Computed values

* Mg5HfAu6 (space group Immm, no. 71): DFT (r2SCAN) Mg–Au nearest-neighbor distance 2.82 angstrom, Hf–Au nearest-neighbor distance 2.83 angstrom
* SrCuNiF6 (space group C2, no. 5): r2SCAN+U Cu–F nearest-neighbor distance 1.94 angstrom, Ni–F nearest-neighbor distance 1.97 angstrom, Sr–F nearest-neighbor distance 2.40 angstrom
* Zr6AgAl (space group I4/mmm): DFT (r2SCAN) real dielectric function ε1(633 nm) -6.0, optical dielectric constant (imaginary part, 633 nm) 21
* Pb2SnS2Cl2 (space group C2/m, no. 12): r2SCAN+rVV10 shifted to the HSE06 gap long-wavelength refractive index 2.58, high-frequency dielectric constant 6.65, n(589 nm) 2.86, Δn (long-wavelength limit) 0.295, birefringence Δn at 589 nm 0.539, photon energy at which the direct absorption coefficient reaches 1 μm⁻¹ 1.86 eV
* NaTlIn2I4 (space group P2/m, no. 10): r2SCAN+rVV10 energy above the convex hull 51 meV atom⁻¹, energy of cohesion 2.58 eV/atom, mass density 5.08 g/cm3, formation energy with SOC -0.727 eV/atom
* Cu2PO4 (space group P-1, no. 2): DFT (r2SCAN) Cu 3d electron count per atom (filled states) 9.4, centroid of the occupied Cu 3d PDOS (EF = 0) -2.16 eV, P 3p electron count per atom (filled states) 1.1, centroid of the occupied P 3p PDOS (EF = 0) -7.50 eV, O 2p electron count per atom (filled states) 5.1, centroid of the occupied O 2p PDOS (EF = 0) -5.40 eV
* KCdZnF6 (space group P312, no. 149): DFT (r2SCAN) Drude plasma frequency 0.38 eV, Fermi-surface rms average of vF 0.39 ×10⁵ m/s, interconnect figure of merit ρλ 151 ×10⁻¹⁶ Ω m², minimum plasma frequency 0.15 eV, maximum plasma energy ħω_p 0.45 eV, ρ × λ (best axis) 109 ×10⁻¹⁶ Ω m²
* Ti5Zn (space group P-62m): DFT (r2SCAN) small-sphere absorption in water over the 400–700 nm range 14 μm²/μm³, small-sphere absorption in water over the 700–1350 nm range 3.7 μm²/μm³
* La2Pt4Ga5 (space group Fmmm, no. 69): DFT (r2SCAN) small-sphere absorption in water over the 400–700 nm range 17 μm²/μm³, small-sphere absorption in water over the 700–1350 nm range 6.9 μm²/μm³
* MgGa2GeN4 (space group I-42m, no. 121): DFT (r2SCAN) C11 266 GPa, C12 132 GPa, C13 147 GPa, C33 242 GPa, C44 152 GPa, C66 138 GPa
* Li2Cd2SbP (space group R3m, no. 160): DFT (r2SCAN) conduction-band density-of-states effective mass 0.069 m0, CB effective density of states at 300 K 4.6e+17 cm^-3, ΔE to next CB 1.63 eV, hole effective mass mh* 0.29 m0, density-of-states mass md* for holes 0.73 m0, effective density of states for holes at T = 300 K 1.6e+19 cm^-3
* Cu2Au6Ga (space group P42/mnm): DFT (r2SCAN) E_f -0.07 eV/atom